Ca4Ag2ZnGa (R-3m, No. 166); WC; calculated band gap: 0.00 eV
Fe2Zr3Si4, (010)-oriented slab, ~8 Å thick, indexed on the ordered crystal's axes, outermost Fe replaced by Co; PBEsol; net magnetic moment: 0.08 μB/atom
SrLaCu2As2 (P-3m1, No. 164), substitutional Sc on the Sr site (Sc_Sr), substituted fraction x = 1/4; r²SCAN+SOC; density of states within about 0.4 eV of the Fermi level: 0.424 states/eV per atom
MgCd7S8 (P3m1, No. 156), substitutional Hg on the Cd site (Hg_Cd) (site 2 of 3), substituted fraction x = 1/14; r²SCAN-L; calculated widest gap near the Fermi level: 1.494 eV; calculated gap between filled and empty levels: 1.494 eV
HgZn2S3 (Imm2), (100) surface, 7.8 Å film; Stillinger-Weber (force field); surface energy: 0.98 J/m2
Sr2TiO3F2 (P4/nmm, No. 129); BEEF-vdW; hole mass (harmonic mean over directions): 1.534 m_e
Mg2AgGaSe4 (I-42m); PBEsol; static dielectric constant: 9.0
ZrTi2In5(100) surface (I4/mmm, No. 139), slab thickness = 10.6 Å; HSEsol; density of states within about 0.2 eV of the Fermi level: 0.569 states/eV per atom
AgAlSiSe4 (I-4, No. 82), substitutional Zn on the Ag site (Zn_Ag), substituted fraction x = 1/5; HSE06; calculated widest gap near the Fermi level: 2.515 eV; calculated gap between filled and empty levels: 0.000 eV
SrMg2As2(10-11) surface (P-3m1, No. 164), slab thickness = 6.8 Å; HSE06; electron affinity: 2.06 eV
KNaSmNbO5 (P4/nmm), neutral Na vacancy, 36-atom cell; PBEsol+SOC (remark: doubtful); net spin moment of the cell: 18.83 μB; largest spin moment on one atom: 4.839 μB; largest orbital moment on one atom, in size: 1.841 μB
HfZr2S6, two-dimensional crystal; HSE06; calculated widest gap near the Fermi level: 2.095 eV; calculated gap between filled and empty levels: 2.095 eV